{"formula": "V_N near the Al₀.₅Ga₀.₅N/GaN(0001) interface, with the Al₀.₅Ga₀.₅N pseudomorphic", "case": "interface 2: N-polar GaN(000-1) against Al₀.₅Ga₀.₅N, site 0.9 Å into GaN with 1 Al and 3 Ga neighbours", "xc": "HSE06", "remark": "one site in one model; one charge is only metastable; this method missed its lab check", "0/-1 CTL relative to the GaN VBM [eV]": 3.35, "EC − Et (0/-1, GaN) [eV]": -0.14, "0/-1 CTL relative to the Al₀.₅Ga₀.₅N VBM [eV]": 3.68, "EC − Et (0/-1, Al₀.₅Ga₀.₅N) [eV]": 0.47}
{"formula": "a-In–Ga–Zn–O with cation ratio In:Ga:Zn = 1:3:6", "case": "O atom (neighbours Ga at 1.83 Å (which has 4 O), Zn at 1.93 Å (4 O), Zn at 1.98 Å (4 O); 2.61 Å from the defect) at interstitial H (charge -1; as H on metal; nearest metals Ga at 1.6 Å, Ga at 2.0 Å, Ga at 2.9 Å, In at 3.0 Å and Zn at 3.3 Å)", "xc": "r²SCAN", "remark": "such values missed their lab check; a learned potential made the glass; usually not the lowest form at this charge", "C_Q (e²qQ/h) of ¹⁷O [MHz]": 5.78, "asymmetry parameter η of the electric field gradient tensor": 0.37}
{"formula": "reaction MoHCp(CO)3* → MoCp(CO)3* + H* on Mo(110) precovered with 9.1 NH per nm²", "case": "A = 1.75 nm²", "xc": "RPBE//rev-vdW-DF2", "remark": "an adsorbed state may be short-lived; it may split as it lands; the layer has a lower arrangement that the search missed; no saddle was found on the path", "proposed-path barrier height above the adsorbed initial state [eV]": 0.40}
{"formula": "reaction HfCpCl* → Hf(Cp)* + Cl* on Hf/N-terminated HfN(100)", "xc": "harmonic transition-state theory on r2SCAN+rVV10//rev-vdW-DF2", "remark": "the same calculation in rev-vdW-DF2 missed its lab check on barriers", "log10(kf/s⁻¹) at 200 °C": 0.7, "log10(kf/s⁻¹) at 300 °C": 2.9, "log10(kf/s⁻¹) at 400 °C": 4.4, "log10 of the reverse reaction rate per site in s⁻¹ at unit coverages and 300 °C": 7.7}
{"formula": "orthorhombic hafnium(IV) oxide", "sg": "#29", "case": "cleavage along the (010) plane, polar orthorhombic structure, axes b < c < a", "xc": "r²SCAN", "remark": "this method missed its lab check; leaves out plastic flow and lattice trapping", "ideally brittle (Griffith) mode I toughness, minimised over crack front orientation [MPa m^0.5]": 1.13, "Griffith K_Ic for the toughest crack-front direction [MPa m^0.5]": 1.19}
{"formula": "rhombohedral yttrium oxide fluoride", "case": "chromium on the yttrium site", "xc": "HSE06", "nearest-neighbor Cr-O distance (charge state +3) [angstrom]": 1.61, "Cr displacement from the ideal lattice site, charge state +3 [angstrom]": 0.75, "nearest-neighbor Cr-O distance (charge state +2) [angstrom]": 1.65, "Cr displacement from the ideal lattice site, charge state +2 [angstrom]": 0.70, "nearest-neighbor Cr-O distance (charge state +1) [angstrom]": 1.77, "Cr displacement from the ideal lattice site, charge state +1 [angstrom]": 0.60}
{"formula": "polar orthorhombic Hf₀.₅Zr₀.₅O₂ (space group Pca2_1) with 3.12% of the cations replaced by La and 1.56% of the anions replaced by H", "case": "zero pressure, one Zr₁₆Hf₁₅LaO₆₃H SQS", "xc": "r²SCAN", "remark": "not checked against measurements", "orientationally averaged ε∞": 4.88}
{"formula": "fluorinated (-111)-oriented slab of monoclinic ZrO₂ with 18.0 × 10¹⁴ fluorine atoms per cm²", "case": "reaction Zr(NMe2)* + 3 F* → Zr vacancy + ZrF3(NMe2)(g) at a top Zr atom (originally bonded to 6 F; already out on the surface, 6.4 Å from its lattice site), for a reconstructed variant of the surface, lateral cell area 1.33 nm²", "xc": "HSE06-D3(BJ)//r2SCAN+rVV10", "remark": "not checked against measurements; includes a rearrangement of the surface; the surface has many rebuilt forms, and lower ones may exist; the surface is metastable, as it has a lower form", "ΔE_des of the etch product [eV]": 2.81}
{"formula": "amorphous In-Zn-O with In:Zn = 5:1", "case": "In atom (bonded to 7 O at 2.10 to 2.53 Å), non-defective cell, melt-quench realization 6", "xc": "LAK on r2SCAN geometries", "remark": "such values missed their lab check, which had only other elements; a learned potential made the glass", "nuclear quadrupole interaction constant C_Q(¹¹⁵In) [MHz]": -272}
{"formula": "amorphous Ga-Zn-O with Ga:Zn = 1:1", "case": "O atom (of a hydroxyl; neighbours Ga at 1.86 Å (which has 4 O), Zn at 2.02 Å (4 O); H at 0.986 Å; 0.99 Å from the defect) at interstitial H (charge +1; as a hydroxyl; nearest metals Ga at 2.3 Å, Ga at 2.3 Å, Zn at 2.4 Å, Ga at 2.7 Å and Zn at 3.0 Å)", "xc": "r2SCAN ΔSCF", "remark": "a learned potential made the glass; includes a lasting rearrangement of the glass; without the cell's charged background, about 0.2 eV higher per unit of positive charge", "oxygen 1s core-level binding energy minus its mean value in the film without defects [eV]": 1.13}
{"formula": "bare w-ZnO(10-10)", "case": "surface O atom (bonded to 4 Zn; 0.1 Å below the adsorbate-free surface's top heavy atom) beside reacted NF3 (split into FN (on O) and 2 × F (on Zn)), areal coverage of 0.75 per square nanometer", "xc": "r2SCAN+rVV10", "remark": "other products may be lower", "minimum O–Zn bond length [angstrom]": 1.93, "longest O–Zn bond length [angstrom]": 2.09}
{"formula": "clean W(110)", "case": "C atom (bonded to H, 2 C and Ru; one of 2 alike) of intact adsorbed tricarbonyl(1,3-cyclohexadiene)ruthenium, areal coverage of 0.88 per square nanometer", "xc": "RPBE ΔSCF on r2SCAN+rVV10 geometries", "remark": "its lab check passed, but had no case like this; partly dissociated, with a bond stretched by over 18%", "C 1s core-level binding energy relative to EF (calibrated against one experimental peak) [eV]": 284.18}
{"formula": "amorphous In-Zn-O with In:Zn = 1:1", "case": "Zn atom (with a share of the trapped electrons; neighbours O at 1.95, 1.98 and 2.05 Å; nearest metal In at 2.64 Å; 1.61 Å from the defect) at an O vacancy (charge 0; the missing O was bonded to 3 In and 1 Zn; nearest metals Zn at 1.6 Å, In at 2.0 Å, In at 2.0 Å, In at 2.9 Å and In at 3.1 Å)", "xc": "r²SCAN", "remark": "a learned potential made the glass", "change in atomic-sphere s occupancy Δns (same atom, with the defect minus without)": 0.06}
{"formula": "rock-salt PbSe", "sg": "Fm-3m", "case": "interstitial Ar", "xc": "r2SCAN+rVV10", "nearest-neighbor Ar-Pb distance (charge state 0) [angstrom]": 2.98}
{"formula": "sigma-5 (310)[001] symmetric tilt grain boundary in fcc Ir with In impurity", "case": "0.94 nm² per solute atom", "xc": "PBEsol", "remark": "only its sign in r2SCAN was checked against measurements", "Rice-Wang strengthening energy per solute atom (positive = strengthening, negative = embrittling), solute left at its as-cleaved site [eV]": -0.97}
{"formula": "p(2×2) asymmetric-dimer phase of clean Si₀.₅Ge₀.₅(100)", "case": "Ga atom (in C2H6Ga; bonded to 2 C, and to Ge of the surface) of reacted GaMe3 (split into C2H6Ga (on Ge) and CH3 (on Si)), areal coverage of 0.82 per square nanometer", "xc": "HSE06 ΔSCF on r2SCAN+rVV10 geometries", "remark": "not checked against measurements; one random arrangement of the alloy; other products may be lower", "Ga 2p3/2 binding energy minus that of Ga bonded to 3 C in gaseous trimethylgallium [eV]": -1.10}